First-principles data

According to r²SCAN+rVV10, a film of ScAlN2(010) [wurtzite (10-10)] on Na2O(111) has a work of separation per unit area of 1.04 J m⁻², a minimum distance across the interface d_min of 2.13 Å and a dipole potential step across the interface of 2.49 eV.
At the r²SCAN+rVV10 level, a film of Zn(0001) on SiGe(110) (remark: this method failed a lab check: work of separation) shows a work of separation per unit area of 1.32 J m⁻².
At the r²SCAN+rVV10 level, a film of NbGa3(001) on B4C(010) (remark: this method failed a lab check: work of separation) shows a work of separation per unit area of 3.42 J m⁻².
According to r²SCAN+rVV10, a film of KErS2(10-14) on AlP(110) has a work of separation per unit area of 0.83 J m⁻², a minimum distance across the interface d_min of 2.34 Å and a dipole potential step across the interface of -1.63 eV.
According to r²SCAN+rVV10, a film of CsBr(100) on Cu2ZnGeTe4(001) has a work of separation per unit area of 0.24 J m⁻², a minimum distance across the interface d_min of 3.93 Å and a dipole potential step across the interface of -1.53 eV.
According to r²SCAN+rVV10, Al-terminated AlB2(10−14) with a CoAl(110) overlayer has an interface separation energy of 3.10 J m⁻², a W_adh (upper limit 2 × metal surface energy) of 3.10 J m⁻², a wetting angle of 81 degrees and an equilibrium interface separation deq of 1.73 Å.
At the r²SCAN+rVV10 level, a film of MoB2(10-14) on Ca4P2O(101) (remark: this method failed a lab check: work of separation) shows a work of separation per unit area of 1.92 J m⁻².
According to r²SCAN+rVV10, a film of Co2MnGa(111) on CaZn2P2(0001) (remark: this method failed a lab check: work of separation) has a work of separation per unit area of 3.65 J m⁻².